DFT results

Calculations on an N atom (in C12H29N3Ta; bonded to 2 C and Ta, and to Ti of the surface) of reacted Ta(NtBu)(NEt2)3 (split into C12H29N3Ta (on Si and Ti) and C4H10N (on Si and Ti)) on clean C54 TiSi₂(001) surface (coverage 0.64 per nm²) with RPBE ΔSCF on r2SCAN+rVV10 geometries (remark: not checked against measurements; the thin slab distorts; the surface is metastable, as it has a lower form; other products may be lower) yield a core-level N 1s binding-energy shift (relative to N bonded to 2 C and Ta in gaseous Ta(NtBu)(NEt2)3, after adding the adsorbate-free surface's work function) of -0.57 eV. With r2SCAN ΔSCF on r2SCAN+rVV10 geometries, we obtain for an N atom (in C6H18HfMgN3O; bonded to 2 C and Hf; one of 2 alike) of the adsorbed product of the step Mg-O-H* + Hf(NMe2)4 → Mg-O-Hf(NMe2)3* + HNMe2 (earlier: MgCp2 binds at O-H and loses Cp as CpH, then H2O replaces the grafted group's Cp with OH, releasing CpH) on (101) face of alpha-cristobalite SiO₂ carrying 4.9 hydroxyls per square nanometre as single silanols (coverage 0.61 per nm²) (remark: not checked against measurements; the product may have lower forms) a core-level N 1s binding-energy shift (relative to N bonded to 2 C and Hf in gaseous Hf(NMe2)4) of 0.55 eV, an initial-state part of the N 1s shift (relative to N bonded to 2 C and Hf in gaseous Hf(NMe2)4) of 0.95 eV and a final-state (screening) part of the N 1s shift (relative to N bonded to 2 C and Hf in gaseous Hf(NMe2)4) of -0.40 eV. Calculations on an N atom (bonded to 2 C and Ta, and to Ti of the surface; one of 3 alike) of intact adsorbed Ta(NMe2)5 on bare TiN(100) (coverage 0.86 per nm²) with RPBE ΔSCF on r2SCAN+rVV10 geometries (remark: not checked against measurements) yield a core-level N 1s binding-energy shift (relative to N bonded to 2 C and Ta in gaseous Ta(NMe2)5, 1.44, 1.45 and 2.03 Å from its heavy neighbours, after adding the adsorbate-free surface's work function) of -1.21 eV. With r2SCAN ΔSCF on r2SCAN+rVV10 geometries, we obtain for an N atom (in C2H6N; bonded to 2 C, and to 2 In of the surface) of the adsorbed product of the step SiMe3(NMe2) → SiMe3* + NMe2* on clean bixbyite In₂O₃(111) surface (coverage 0.56 per nm²) (remark: not checked against measurements; the product may have lower forms) a core-level N 1s binding-energy shift (relative to N bonded to 2 C and Si in gaseous SiMe3(NMe2)) of -0.84 eV, an initial-state part of the N 1s shift (relative to N bonded to 2 C and Si in gaseous SiMe3(NMe2)) of 1.15 eV and a final-state (screening) part of the N 1s shift (relative to N bonded to 2 C and Si in gaseous SiMe3(NMe2)) of -1.99 eV. Calculations on an N atom (in C6H18HfN3; bonded to 2 C and Hf, and to Ga of the surface) of the adsorbed product of the step O-H* + Hf(NMe2)4 → O-Hf(NMe2)3* + HNMe2 on amorphous InGaZnO₄ with a surface OH density of 6.9 nm⁻² (coverage 0.86 per nm²) with PBEsol ΔSCF on r2SCAN+rVV10 geometries (remark: not checked against measurements; one small patch, and a learned potential made the glass; the surface is metastable, as it has a lower form; the product may have lower forms) yield a core-level N 1s binding-energy shift (relative to N bonded to 2 C and Hf in gaseous Hf(NMe2)4) of 0.37 eV. Calculations on an N atom (bonded to 2 C, and to 2 Mo of the surface) of intact adsorbed imidazole on clean (110) surface of molybdenum (coverage 0.89 per nm²) with RPBE ΔSCF on r2SCAN+rVV10 geometries (remark: not checked against measurements) yield a core-level N 1s binding-energy shift (relative to N bonded to 2 C in gaseous imidazole, after adding the adsorbate-free surface's work function) of -1.32 eV. Calculations on C on O's site next to N on O's site in monoclinic HfO2 (P21/c) (charge +1, on the O site with 3 Hf at 2.04 to 2.14 Å, atom: N with 1 C at 1.30 Å and 3 Hf at 2.12 to 2.65 Å, part of the defect) with r2SCAN ΔSCF (remark: such values missed their lab check) yield a core-level N 1s binding-energy shift (relative to N on O's site at charge -1) of 2.57 eV, an initial-state part of the N 1s shift (relative to N on O's site at charge -1) of 2.49 eV and a final-state (screening) part of the N 1s shift (relative to N on O's site at charge -1) of 0.08 eV. Calculations on N on As's site next to interstitial H in zinc-blende GaAs (F-43m) (charge +1, atom: N with 1 H at 1.03 Å and 3 Ga at 2.07 Å, part of the defect) with HSE06 ΔSCF on r2SCAN geometries (remark: such values missed their lab check; one k-point can split like atoms by about 0.3 eV) yield a core-level N 1s binding-energy shift (relative to N on As's site at charge 0) of 0.80 eV. Calculations on an N atom (in C6H6N; bonded to H and C, and to 2 W of the surface) of the adsorbed product of the step aniline → NHPh* + H* (aniline dissociates at a bond to H) on clean (110) surface of tungsten (coverage 0.88 per nm²) with PBEsol ΔSCF on r2SCAN+rVV10 geometries (remark: not checked against measurements; the product may have lower forms) yield a core-level N 1s binding-energy shift (relative to N bonded to 2 H and C in gaseous aniline, after adding the adsorbate-free surface's work function) of -1.70 eV. Calculations on the C_{Si}-Al_{Si} complex in β-Si₃N₄ (charge -1, atom: N with 1 C at 1.45 Å, 1 Si at 1.73 Å and 1 Al at 1.86 Å, 1.4 Å from the defect) with PBEsol ΔSCF on r2SCAN geometries (remark: such values missed their lab check) yield a core-level N 1s binding-energy shift (relative to the same site in the perfect crystal) of -0.62 eV and a core-level N 1s binding-energy shift (relative to the mean over N's sites in the perfect crystal) of -0.91 eV. Calculations on an N atom (bonded to 2 Si at 1.72 Å and 1 Ga at 1.89 Å; 4.9 Å from the defect's centre; 1.1 Å into the amorphous Si3N4 from the interface at the metal face (0001) of Al0.25Ga0.75N) at interstitial H (charge -1; 4.9 Å into the amorphous Si3N4 from the interface at the metal face (0001) of Al0.25Ga0.75N) in a stack of Si₃N₄/Al₀.₂₅Ga₀.₇₅N stack with interfaces on the polar Al₀.₂₅Ga₀.₇₅N faces with r2SCAN ΔSCF on HSE06 geometries (remark: atoms' shifts narrowly missed their lab check; one small model of the interface) yield a core-level N 1s binding-energy shift (relative to the same atom without the defect) of -0.23 eV. With RPBE ΔSCF on r2SCAN+rVV10 geometries, we obtain for an N atom (bonded to 3 H, and to Ir of the surface) of intact adsorbed NH3 on Ir(111), with a quarter layer of O in fcc hollows (2×2) (coverage 0.98 per nm²) (remark: not checked against measurements) a core-level N 1s binding-energy shift (relative to N bonded to 3 H in gaseous NH3, after adding the adsorbate-free surface's work function) of 0.21 eV. Calculations on an N atom (bonded to H, C and N) of intact adsorbed benzotriazole on Ru(0001) with a quarter monolayer of atomic oxygen adsorbed at hcp hollows in a (2×2) arrangement (coverage 0.99 per nm²) with r2SCAN ΔSCF on r2SCAN+rVV10 geometries (remark: not checked against measurements) yield a core-level N 1s binding-energy shift (relative to N bonded to H, C and N in gaseous benzotriazole, after adding the adsorbate-free surface's work function) of -1.20 eV, an initial-state part of the N 1s shift (relative to N bonded to H, C and N in gaseous benzotriazole, after adding the adsorbate-free surface's work function) of 1.63 eV and a final-state (screening) part of the N 1s shift (relative to N bonded to H, C and N in gaseous benzotriazole, after adding the adsorbate-free surface's work function) of -2.83 eV. With RPBE ΔSCF on r2SCAN+rVV10 geometries, we obtain for an N atom (bonded to N and O, and to Ta of the surface) of intact adsorbed N2O on adsorbate-free cubic-phase TaN(100) with structural distortion (coverage 0.65 per nm²) (remark: not checked against measurements; the thin slab distorts; the surface is metastable, as it has a lower form; the slab is probably too thin, so it may be 0.4 eV off; at best metastable, as a reacted form is lower) a core-level N 1s binding-energy shift (relative to N bonded to N and O in gaseous N2O, after adding the adsorbate-free surface's work function) of -9.55 eV. Calculations on an N atom (bonded to 2 C and Ti, and to Mg of the surface; N-C 1.46 Å, N-Ti 2.05 Å, N-surface Mg 2.32 Å; one of 2 alike) of intact adsorbed Ti(NMe2)4 on bare MgO (100) substrate (coverage 0.71 per nm²) with HSE06 ΔSCF on r2SCAN+rVV10 geometries (remark: not checked against measurements) yield a core-level N 1s binding-energy shift (relative to N bonded to 2 C and Ti in gaseous Ti(NMe2)4) of -0.49 eV. With LAK ΔSCF on r2SCAN geometries, we obtain for an N atom (bonded to 5 Ti at 2.04 to 2.15 Å; 3.5 Å from the defect's centre; in the electrode's outer plane) at Si on Hf's site (3.1 Å into the amorphous HfO2 from the electrode's outer plane) in a stack of TiN(001)–amorphous HfO₂–TiN(001) junction with O added at an areal density of 5.2 nm⁻² (remark: atoms' shifts narrowly missed their lab check; one small model of the interface; the stack has a lower, rebuilt form) a core-level N 1s binding-energy shift (relative to the same atom without the defect) of -0.18 eV. With HSE06 ΔSCF, we obtain for an N atom (bonded to 1 H at 1.01 Å and 2 Si at 1.71 to 1.75 Å; 5.1 Å from the defect's centre; 2.9 Å into the amorphous Si3N4 from the interface) at an N vacancy (charge 0; spin moment 1 μB; 5.8 Å into the amorphous Si3N4 from the interface) in a stack of layer of SiO₂ on top of Si₃N₄ (remark: atoms' shifts narrowly missed their lab check; one small model of the interface; the mean of any spin-split line; atoms move off their sites) a core-level N 1s binding-energy shift (relative to the mean line inside the amorphous Si3N4 without the defect) of 0.51 eV. With r2SCAN ΔSCF on r2SCAN+rVV10 geometries, we obtain for an N atom (in C4H13N2Si; bonded to 2 C and Si; one of 2 alike) of the adsorbed product of the step Si-H* + SiH(NMe2)3 → Si-SiH(NMe2)2* + HNMe2 on H–Si(100)(2×1) with one Si–H bond per dimer atom (coverage 0.85 per nm²) (remark: not checked against measurements; the product may have lower forms) a core-level N 1s binding-energy shift (relative to N bonded to 2 C and Si in gaseous SiH(NMe2)3) of -0.85 eV, an initial-state part of the N 1s shift (relative to N bonded to 2 C and Si in gaseous SiH(NMe2)3) of 0.71 eV and a final-state (screening) part of the N 1s shift (relative to N bonded to 2 C and Si in gaseous SiH(NMe2)3) of -1.56 eV. Calculations on an N atom (bonded to 2 N, and to Rh of the surface) of intact adsorbed benzotriazole on clean (111) surface of rhodium (coverage 1.01 per nm²) with r2SCAN ΔSCF on r2SCAN+rVV10 geometries (remark: not checked against measurements) yield a core-level N 1s binding-energy shift (relative to N bonded to 2 N in gaseous benzotriazole, after adding the adsorbate-free surface's work function) of -1.87 eV, an initial-state part of the N 1s shift (relative to N bonded to 2 N in gaseous benzotriazole, after adding the adsorbate-free surface's work function) of 1.37 eV and a final-state (screening) part of the N 1s shift (relative to N bonded to 2 N in gaseous benzotriazole, after adding the adsorbate-free surface's work function) of -3.24 eV. Calculations on an N atom (bonded to 1 H at 1.00 Å, 1 Al at 1.91 Å and 2 Ga at 1.97 Å; bonded to the added H; 6.4 Å into the Al0.25Ga0.75N from the interface at the Ga face (0001) of GaN) at interstitial H (charge +1; 5.4 Å into the Al0.25Ga0.75N from the interface at the Ga face (0001) of GaN) in a stack of pseudomorphic Al₀.₂₅Ga₀.₇₅N/GaN(0001) with PBEsol ΔSCF on HSE06 geometries (remark: atoms' shifts narrowly missed their lab check; one small model of the interface; the alloy is an ordered stand-in; includes this model's interface dipole) yield a core-level N 1s binding-energy shift (relative to the mean line inside the GaN without the defect) of 1.08 eV, an initial-state part of the N 1s shift (relative to the mean line inside the GaN without the defect) of 0.56 eV and a final-state (screening) part of the N 1s shift (relative to the mean line inside the GaN without the defect) of 0.52 eV. Calculations on the Hᵢ-V_{Al} complex in wurtzite AlN (P6₃mc) (charge -2, atom: N with 1 H at 1.04 Å and 3 Al at 1.88 to 1.90 Å, 1.0 Å from the defect) with HSE06 ΔSCF on r2SCAN geometries (remark: such values missed their lab check) yield a core-level N 1s binding-energy shift (relative to the perfect crystal) of -0.13 eV. With LAK ΔSCF on r2SCAN geometries, we obtain for an N atom (bonded to 5 Ti at 2.00 to 2.15 Å; 2.1 Å from the defect's centre; 1.1 Å into the electrode from the electrode's outer plane that the polarization points towards) (the higher in binding energy of 2 such) at a Ti vacancy (in the electrode's outer plane that the polarization points towards) in a stack of TiN(111)/o-Hf₀.₅Zr₀.₅O₂/TiN(111) capacitor with 5.6 excess O atoms/nm² (remark: atoms' shifts narrowly missed their lab check; one small model of the interface; the oxide has a head-to-head domain wall) a core-level N 1s binding-energy shift (relative to the same atom without the defect) of -0.67 eV. With RPBE ΔSCF on r2SCAN+rVV10 geometries, we obtain for an N atom (bonded to 2 H and C, and to Cu of the surface) of intact adsorbed aniline on clean (111) surface of copper (coverage 1.14 per nm²) (remark: not checked against measurements) a core-level N 1s binding-energy shift (relative to N bonded to 2 H and C in gaseous aniline, after adding the adsorbate-free surface's work function) of -0.39 eV. With HSE06 ΔSCF on r2SCAN geometries, we obtain for N on O's site next to Si on Al's site in α-Al2O3 (R-3c) (charge 0, atom: N with 1 Si at 1.72 Å and 3 Al at 1.86 to 1.96 Å, part of the defect) (remark: such values missed their lab check) a core-level N 1s binding-energy shift (relative to N on O's site at charge -1) of 1.24 eV.